DFT results

1. ScMgB4 in Pmma: DFT-r2SCAN modulus of rigidity (G) 171 GPa, tensile modulus 387 GPa
2. Nb2Ta2AgLi3O12 in Pn-3: DFT-HSE06 theoretical Eg 3.66 eV